Simulation summary

crystal & space group & theory & result & observed \\
\hline
tetragonal Cu3YBa2O6 & No. 123 & DFT-r2SCAN & density 6.13 g/cm³; energy above competing phases -14 meV/atom; cohesive energy 5.21 eV/atom & density = 6.19 g/cm³ (tetragonal oxygen-defect perovskite, single crystal, X-ray density from cell, single-crystal X-ray diffraction) \\
α-molybdenum tetrachloride & No. 12 & r2SCAN+U+rVV10 & volume 24.7 Å³ per atom & - \\
thortveitite-type copper(II) pyrophosphate & - & DFT-PBE & computed band gap 0.89 eV & - \\
chalcopyrite ZnSiP2 & I-42d & DFT-HSE06 & net moment 0.00 μB per atom & - \\